Computed values

When Ge3SiO8 [C2/m] is calculated with HSE03 (remark: doubtful: it includes the strain energy of another functional's geometry), the energy relative to the P2/m order is -3.245 meV/atom.

We ran LDA+SOC on Sn₂S₃Se [Cm] (Cm-ordered) (remark: doubtful: it includes the strain energy of another functional's geometry) and found that its energy relative to the P2/m order is 0.149 meV/atom.